Computed values

* strontium palladium phosphide (SrPdP) (space group I4_1md, no. 109), -1.5% uniaxial strain along [100], other dimensions held: DFT-r2SCAN lowest optical phonon frequency at Γ (imaginary shown as negative) 103.0 1/cm
* Zr4PtGa (space group I422): PET-OMat-S (machine-learned potential) lowest optical phonon frequency at Γ (imaginary shown as negative) 86.82 1/cm
* D019 Mn3Ge, +2.4% biaxial strain in the (0001) plane: DFT-r2SCAN lowest optical phonon frequency at Γ (imaginary shown as negative) 101.7 1/cm
* zirconium arsenide (Zr3As4) (space group I-43d, no. 220): DFT-r2SCAN lowest optical phonon frequency at Γ (imaginary shown as negative) 96.24 1/cm
* Zn4AsPN6 (space group Cm, no. 8): MACE-MPA-0 (machine-learned potential) lowest optical phonon frequency at Γ (imaginary shown as negative) 122.3 1/cm
* ordered Mg0.5Cd0.5O (space group R3m, no. 160): MACE-MPA-0 (machine-learned potential) lowest optical phonon frequency at Γ (imaginary shown as negative) 89.95 1/cm
* Mg2CdHg4S7 (space group R3m): DFT-HSE06 lowest optical phonon frequency at Γ (imaginary shown as negative) 18.74 1/cm
* AlTe (space group Fm-3m), -0.75% uniaxial strain along [001]: PET-OMAD-S (machine-learned potential) lowest optical phonon frequency at Γ (imaginary shown as negative) 155.9 1/cm
* VGeAs (space group I4mm, no. 107): PET-OMat-S (machine-learned potential) lowest optical phonon frequency at Γ (imaginary shown as negative) 163.0 1/cm
* lithium orthoniobate (space group I4/mmm, no. 139), at 4.5 GPa: DFT-r2SCAN lowest optical phonon frequency at Γ (imaginary shown as negative) -71.72 1/cm, average high-frequency dielectric constant 4.560, orientationally averaged refractive index in the long-wavelength limit 2.135
* ordered MgGe0.5Sn0.5 (space group I4/mmm, no. 139): DFT-PBEsol lowest optical phonon frequency at Γ (imaginary shown as negative) 73.95 1/cm
* titanium(IV) sulfide (space group P4_2/mnm, no. 136), at 6 GPa: optB86b-vdW lowest optical phonon frequency at Γ (imaginary shown as negative) -42.10 1/cm